Calculated properties

Within r2SCAN, Cu10AlCo (space group No. 189) is found to have a reflectance at 589 nm of 72.90 %, a k (589 nm) of 4.156, a refractive index at 193 nm of 1.047 and a k (193 nm) of 1.754.
Within HSE12s+SOC, ScSi2 (space group Cmcm) is found to have a calculated bandgap energy of 0.0 eV.
Pb4ZnSeTe4 (space group No. 139) was studied in PBEsol, where its modulus of rigidity (Hill average) equals 22.35 GPa, its isotropic Young's modulus in the Voigt–Reuss–Hill (VRH) scheme equals 56.55 GPa, its elastic stiffness constant C11 equals 68.62 GPa, its elastic stiffness constant C12 equals 41.36 GPa and its elastic stiffness constant C13 equals 7.18 GPa.
Measurements on unstrained CuAlS2 (chalcopyrite, I-42d) find a bulk modulus of 94 GPa. Within PBEsol, CuAlS2 (space group No. 84) (at the lattice parameters of CuAlSe2) is found to have a bulk modulus B0 of 7 GPa.
Within BEEF-vdW, Na2CuBr4 (space group No. 65) is found to have an average volume per atom of 29 A^3/atom.
CdPb4S4Se (space group No. 160) was studied in PBEsol, where its average volume per atom equals 25 A^3/atom.
Within HSE06, AuAg2Te2 (space group No. 12) ((010) biaxial strain, ε∥ = +2.4%, ε⊥ = 0) is found to have a DOS within ~0.2 eV of EF of 0.135 states/eV per atom.
Within HSE06+D3, C2HCl5 (space group No. 62) is found to have a maximum first-shell C–neighbour separation r_max of 1.548 angstrom.
Cd2SeTe (space group No. 129) (+3% [100] uniaxial strain, lateral dimensions fixed) was studied in r2SCAN, where its DOS within ~0.2 eV of EF equals 0.247 states/eV per atom, its strain energy equals 5.524 meV/atom and its uniaxial stress σ (positive in tension) equals 2.495 GPa.
Within r2SCAN, ScNiO3 (space group No. 62) (↑↓↑↓ spin stacking of (010) planes) is found to have a largest local magnetic moment (spin contribution) of 0.876 μ_B and a relative energy E_rel (FM-initialized state taken as zero) of 29.22 meV per Ni atom.
Nb2Ta5 (space group No. 166) was studied in r2SCAN, where its average volume per atom equals 18 A^3/atom.
AlH2Br (space group No. 12) was studied in r²SCAN+D3(BJ), where its average volume per atom equals 20 A^3/atom.
Within r2SCAN, Y2CoNi4Si3 (space group No. 115) (2 GPa) is found to have a total magnetic moment per atom of 0.2 Bohr magnetons per atom.
Within HSE06, Pb2SiC (space group R3m) is found to have an average volume per atom of 22 A^3/atom.
RuGe (space group No. 191) (at the lattice parameters of FeGe) was studied in r2SCAN, where its total magnetic moment per atom equals 0.5 Bohr magnetons per atom.
NbCo (space group No. 62) was studied in PBEsol, where its average volume per atom equals 14 A^3/atom.